First-principles data

crystal & case & functional & density of states within about 0.2 eV of the Fermi level [states/eV per atom] \\
\hline
YPt4Ge & (001) film, about 14 Å thick (on the ordered crystal's own axes), with La for the outermost Y & HISS & 0.259 \\
Mo$_2$Ta$_5$ & (001)-cut slab, ~14 Å thick ({310} of the parent cubic lattice), outermost Ta replaced by Hf & GGA-PBEsol & 1.042 \\